DFT results

## amorphous MoO3 surface bearing 4.1 OH groups per square nanometer, a model of the native oxide on Mo metal, reaction Ru(tmm)(CO)3 → Ru(tmm)(CO)2* + CO (Ru(tmm)(CO)3 = tricarbonyl(trimethylenemethane)ruthenium) at a full inhibitor layer of butylphosphonic acid (bound by BuPO3H2 + OH* → PC4H10O3* + H2O; 3.4 per nm²), less one molecule per cell,, 1.46 nm² cell
optB88-vdW//r2SCAN+rVV10 results
remark: not checked against measurements; a structure isn't fully relaxed; one patch of a glass that a learned potential made; the reference layer relaxed to a lower form
reaction energy (from the separated reactants to the separated products): 1.29 eV

## bare cubic-phase TaN(100) with a distortion, reaction MoCl5 → MoCl4* + Cl* at a full inhibitor layer of butylphosphonic acid (bound by BuPO3H2 → PC4H10O3* + ½ H2; 5.2 per nm²), less one molecule per cell,, 1.54 nm² cell
r2SCAN+rVV10 results
remark: not checked against measurements; the ideal slab's distortion is peculiar to this cell; the reference layer relaxed to a lower form
reaction energy (from the separated reactants to the adsorbed products): -2.88 eV

## a-Al2O3/O-Ru(C6H6)(chd·H)* with 7.2 OH nm⁻², formed via O-H* + Ru(C6H6)(chd) → O-Ru(C6H6)(chd·H)*, reaction Ru(C6H6)(chd·H)* + H2 → RuH(C6H6)* + chd·H2, 1.11 nm² cell
HSE06-D3(BJ)//r2SCAN+rVV10 results
remark: not checked against measurements; one patch of a glass that a learned potential made; the slab has a lower form
reaction energy (from the separated reactants to the adsorbed products): 0.35 eV
reaction energy (from the separated reactants to the separated products): 1.24 eV
desorption energy of the gaseous product: 0.90 eV

## OH/4H-SiC(0001) (one OH on every first-layer Si), reaction Ru(dmbd)(CO)3 → Ru(dmbd)(CO)2* + CO (Ru(dmbd)(CO)3 = tricarbonyl(2,3-dimethylbutadiene)ruthenium), 0.98 nm² cell
HSE06-D3(BJ)//r2SCAN+rVV10 results
remark: not checked against measurements; on the hexagonally stacked one of this polytype's two terraces
reaction energy (from the separated reactants to the separated products): 1.03 eV

## clean (100)-oriented TiN surface, reaction Ru(tmm)(CO)3 → Ru(tmm)(CO)2* + CO* (Ru(tmm)(CO)3 = tricarbonyl(trimethylenemethane)ruthenium) at a full inhibitor layer of diethyl sulfide (bound by Et2S → C2H5S* + C2H5*; 2.2 per nm²), less one molecule per cell,, 1.78 nm² cell
rev-vdW-DF2//r2SCAN+rVV10 results
remark: not checked against measurements
reaction energy (from the separated reactants to the adsorbed products): -0.69 eV

## Ru(0001), with a quarter layer of O in hcp hollows (2×2), reaction Hf(OtBu)4 → Hf(OtBu)3* + OtBu* (Hf(OtBu)4 = tetrakis(tert-butoxo)hafnium), 1.76 nm² cell
rev-vdW-DF2//r2SCAN+rVV10 results
remark: not checked against measurements
reaction energy (from the separated reactants to the adsorbed products, with the surface annealed): -2.31 eV

## Si0.5Ge0.5(100)-(2×1) with the dangling bond of each dimer atom saturated by one H, reaction Si-H* + MoO2Cl2 → Si-(MoO2Cl2·H)*, 1.22 nm² cell
r2SCAN+rVV10 results
remark: not checked against measurements; one random arrangement of the alloy
reaction energy (from the separated reactants to the adsorbed products): -0.66 eV

## 2×1-reconstructed Si(100) with both atoms of each dimer terminated by one Cl apiece, reaction Cl* + MoOCl4 → MoOCl5* (bound by one of its O in the place of that Cl), 1.18 nm² cell
optB88-vdW//r2SCAN+rVV10 results
remark: not checked against measurements
reaction energy (from the separated reactants to the adsorbed products): -0.25 eV

## 2×1-reconstructed Ge(100) with both atoms of each dimer terminated by one H apiece, reaction Ge-H* + HfCl4 → Ge-Cl* + HfHCl3, 1.28 nm² cell
HSE06-D3(BJ)//r2SCAN+rVV10 results
remark: not checked against measurements
reaction energy (from the separated reactants to the adsorbed products): 0.28 eV
reaction energy (from the separated reactants to the separated products): 1.23 eV
desorption energy of the gaseous product: 0.95 eV

## clean Cu(111), reaction RuO4 → RuO3* + O* at a full inhibitor layer of 1-octanethiol (bound by OctSH → C8H17S* + ½ H2; 6.1 per nm²), 1.48 nm² cell
rev-vdW-DF2//r2SCAN+rVV10 results
remark: not checked against measurements
reaction energy (from the separated reactants to the adsorbed products): -0.05 eV

## clean W(110), reaction ZrCp(NMe2)3 → C11H22N3Zr* + H* (by C-H scission; ZrCp(NMe2)3 = (cyclopentadienyl)tris(dimethylamido)zirconium) at a full inhibitor layer of (dimethylamino)trimethylsilane (bound by SiMe3(NMe2) → SiC5H14N* + ½ H2; 2.0 per nm²), 1.48 nm² cell
r2SCAN+rVV10 results
remark: not checked against measurements; a product has no bond to the surface, and might desorb
reaction energy (from the separated reactants to the adsorbed products): 0.12 eV

## α-cristobalite SiO2(101) slab terminated by single silanols at a coverage of 4.9 nm⁻², reaction O-H* + HfCl4 → O-HfCl3* + HCl at a full inhibitor layer of (dimethylamino)trimethylsilane (bound by SiMe3(NMe2) + H* → SiC3H9* + C2H7N; 2.5 per nm²), 1.63 nm² cell
ωB97M-V//r2SCAN+rVV10 results
remark: not checked against measurements
reaction energy (from the separated reactants to the adsorbed products): 0.20 eV
reaction energy (from the separated reactants to the separated products): 0.40 eV

## clean Co(0001), reaction C4H7O* → C3H7* + CO* at a full inhibitor layer of butanal (bound by butanal → C4H7O* + ½ H2; 6.1 per nm²), 1.47 nm² cell
optB88-vdW//r2SCAN+rVV10 results
remark: r2SCAN+rVV10 missed its lab check on layers' densities and losses; the products may lie far above their lowest places
reaction energy (to the adsorbed products): 0.42 eV

## β-Si3N4(0001) with 6.0 Si-H and 6.0 NH per nm², reaction Si-H* + HfCp(NMe2)3 → Si-NMe2* + HfH(C5H5)(NMe2)2 (HfCp(NMe2)3 = (cyclopentadienyl)tris(dimethylamido)hafnium), 1.50 nm² cell
r2SCAN+rVV10 results
remark: not checked against measurements
reaction energy (from the separated reactants to the adsorbed products): -0.64 eV
reaction energy (from the separated reactants to the separated products): 0.19 eV
desorption energy of the gaseous product: 0.83 eV

## bare C54-TiSi2(001), reaction HfCp(OMe)3 → C8H13HfO3* + H* (by C-H scission; HfCp(OMe)3 = (cyclopentadienyl)trimethoxohafnium), 1.57 nm² cell
rev-vdW-DF2//r2SCAN+rVV10 results
remark: not checked against measurements; other bonds change too; the slab has a lower form
reaction energy (from the separated reactants to the adsorbed products): -2.93 eV

## W native oxide, modeled as a-WO3 with 4.1 OH/nm², reaction C6H11* + H2 → C6H12 + H* at a full inhibitor layer of 3-hexyne (bound by hexyne + H* → C6H11*; 2.7 per nm²), 1.46 nm² cell
rev-vdW-DF2//r2SCAN+rVV10 results
remark: r2SCAN+rVV10 missed its lab check on layers' densities and losses; one patch of a glass that a learned potential made
reaction energy (from the separated reactants to the adsorbed products): -0.34 eV
reaction energy (from the separated reactants to the separated products): -0.30 eV
desorption energy of the gaseous product: 0.04 eV

## Mo(110), with half a layer of O in threefold hollows (2×1), reaction HfCp(NMe2)3 → Hf(NMe2)3* + C5H5* (HfCp(NMe2)3 = (cyclopentadienyl)tris(dimethylamido)hafnium), 1.12 nm² cell
optB88-vdW//r2SCAN+rVV10 results
remark: not checked against measurements
reaction energy (from the separated reactants to the adsorbed products, with the surface annealed): -2.21 eV

## a-TiO2 slab with 4.1 surface OH per nm², reaction Ru(acac)2(CO)2 → Ru(acac)2(CO)* + CO (Ru(acac)2(CO)2 = bis(acetylacetonato)dicarbonylruthenium), 1.46 nm² cell
optB88-vdW//r2SCAN+rVV10 results
remark: not checked against measurements; one patch of a glass that a learned potential made
reaction energy (from the separated reactants to the adsorbed products): -0.63 eV
reaction energy (from the separated reactants to the separated products): -0.42 eV
desorption energy of the gaseous product: 0.21 eV

## hydroxylated m-ZrO2(-111) with 4.5 bridging OH/nm², reaction O-H* + Zr(NMe2)4 → O-Zr(NMe2)3* + HNMe2 (Zr(NMe2)4 = tetrakis(dimethylamido)zirconium) at a full inhibitor layer of butanethiol (bound by BuSH + OH* → C4H9S* + H2O; 3.0 per nm²), less one molecule per cell,, 1.33 nm² cell
r2SCAN+rVV10 results
remark: not checked against measurements; other bonds change too
reaction energy (from the separated reactants to the adsorbed products): -1.49 eV
reaction energy (from the separated reactants to the separated products): -0.77 eV

## hydroxylated monoclinic HfO2(-111) surface with 2.3 terminal and 2.3 bridging OH groups per nm², reaction MoCl5 → MoCl4* + Cl*, 1.31 nm² cell
rev-vdW-DF2//r2SCAN+rVV10 results
remark: not checked against measurements; other bonds change too
reaction energy (from the separated reactants to the adsorbed products): -3.16 eV

## hydroxylated rutile SnO2(110) surface, terminal OH density 4.7 nm⁻² and bridging OH density 4.7 nm⁻², reaction O-H* + Ru(tmm)(CO)3 → O-Ru(CO)3(tmm·H)* (Ru(tmm)(CO)3 = tricarbonyl(trimethylenemethane)ruthenium), 1.29 nm² cell
optB88-vdW//r2SCAN+rVV10 results
remark: not checked against measurements; other bonds change too; sensitive to the slab's thickness
reaction energy (from the separated reactants to the adsorbed products): -0.46 eV

## disordered RuO2 layer on Ru(0001), with 3.8 OH per nm² (a model of ruthenium's native oxide), reaction HfCp2Cl2 → Hf(C5H5)2Cl* + Cl* (HfCp2Cl2 = dichlorobis(cyclopentadienyl)hafnium), 1.57 nm² cell
r2SCAN+rVV10 results
remark: not checked against measurements; one patch of a glass that a learned potential made
reaction energy (from the separated reactants to the adsorbed products): -1.60 eV

## hydroxylated hexagonal La2O3(0001), with 10.0 OH per nm², reaction MoO2Cl2 → MoO2Cl* + Cl* at a full inhibitor layer of butanethiol (bound by BuSH + OH* → C4H9S* + H2O; 5.8 per nm²), 1.20 nm² cell
optB88-vdW//r2SCAN+rVV10 results
remark: not checked against measurements; includes a rearrangement of the surface; other bonds change too; the slab has a lower form; the surface has many forms, and lower ones may exist
reaction energy (from the separated reactants to the adsorbed products): 0.96 eV